Calculated properties

Task: estimate the r²SCAN+rVV10 result for GaHgSBr in P3m1.
Answer: calculated minimum direct band gap 1.96 eV and calculated E_g^SOC 1.12 eV

Q: What does r²SCAN+U give for Ti2YBa3O8 in P-1?
A: The nearest-neighbour Ti–O distance is 1.82 Å, the nearest-neighbour Y–O distance is 2.18 Å and the nearest-neighbour Ba–O distance is 2.71 Å.

Task: estimate the r²SCAN+rVV10 result for GdI in R-3m.
Answer: net spin moment 3.98 μB per atom

Task: estimate the r²SCAN+U shifted to the HSE06 gap result for lithiomarsturite (LiCa2Mn2Si5O15H).
Answer: direct absorption edge (α = 1 μm⁻¹) 6.00 eV, calculated absorption edge offset above E_g 1.19 eV, direct absorption edge (α = 10 μm⁻¹) 7.63 eV, direct-transition absorption coefficient α(589 nm) 0.00 per μm and ideal PCE at 0.5 μm absorber thickness (direct transitions only) 0.0 %

Q: What does r2SCAN meta-GGA give for Al4InAu3Sr2 in P-4m2?
A: The real part of the dielectric function at 633 nm is -8.0 and the imaginary permittivity ε″ at 633 nm is 17.

Task: estimate the r²SCAN+rVV10 result for Si2PoSe3 in Cm.
Answer: effective electron mass at 24° to the ab-plane normal 0.38 m₀, electron effective mass at 4° from [10−1] 0.61 m₀ and electron effective mass along the b axis 1.1 m₀

Q: What does r2SCAN meta-GGA give for Ga3PdHf4 in Pmm2?
A: The C_abs/V of a small sphere in water (400–700 nm) is 19 μm²/μm³ and the C_abs/V of a small sphere in water (700–1350 nm) is 6.1 μm²/μm³.

Task: estimate the r2SCAN meta-GGA result for Ti4C2PS in P-6m2.
Answer: atomic volume 12.5 Å³ per atom

Q: What does r2SCAN meta-GGA give for Fe4Ta in I4/m?
A: The plasma energy ħω_p is 4.73 eV, the root-mean-square Fermi velocity is 4.38 ×10⁵ m/s, the ρλ is 10.4 ×10⁻¹⁶ Ω m², the lowest free-carrier plasma energy is 4.73 eV, the largest principal value of ω_p is 4.74 eV and the best-axis ρλ is 9.82 ×10⁻¹⁶ Ω m².

Task: estimate the r2SCAN meta-GGA result for RaNiIO6 in P312.
Answer: m* of holes parallel to the (001) plane 4.6 m₀ and m_h* along c 11 m₀

Q: What does r2SCAN meta-GGA give for Hf2AlBi3 in P-4m2?
A: The plasma energy ħω_p is 3.68 eV, the root-mean-square Fermi velocity is 5.58 ×10⁵ m/s, the ρλ is 22.1 ×10⁻¹⁶ Ω m², the lowest free-carrier plasma energy is 2.11 eV, the largest principal value of ω_p is 4.26 eV and the best-axis ρλ is 16.6 ×10⁻¹⁶ Ω m².

Task: estimate the r2SCAN meta-GGA result for Rb3PuF6 in C2.
Answer: E_f -3.40 eV/atom

Task: estimate the r2SCAN meta-GGA result for LaNiCuGa2 in P4/nmm.
Answer: imaginary part of the interband dielectric function at 0.5 eV 93, imaginary part of the interband dielectric function at 0.75 eV 46, imaginary part of the interband dielectric function at 1 eV 27, imaginary part of the interband dielectric function at 1.25 eV 24, imaginary part of the interband dielectric function at 1.5 eV 18 and imaginary part of the interband dielectric function at 2 eV 15

Q: What does r2SCAN meta-GGA give for La3PdO in Pnma?
A: The plasma energy ħω_p is 2.10 eV, the root-mean-square Fermi velocity is 2.43 ×10⁵ m/s, the ρλ is 29.1 ×10⁻¹⁶ Ω m², the lowest free-carrier plasma energy is 1.99 eV, the largest principal value of ω_p is 2.26 eV and the best-axis ρλ is 26.5 ×10⁻¹⁶ Ω m².

Task: estimate the r²SCAN shifted to the HSE06 gap result for chrysoberyl (Al2BeO4).
Answer: n_a(589 nm) 1.70, RI at 589 nm (along b) 1.71 and RI at 589 nm (along c) 1.70
Measurements on Al2BeO4 (Pnma) find a refractive index of 1.75 (at 589 nm) and a refractive index of 1.748 (chrysoberyl, natural mineral).

Task: estimate the r2SCAN meta-GGA result for Fe3MnW2 in P6_3/mmc.
Answer: net spin moment 0.35 μB per atom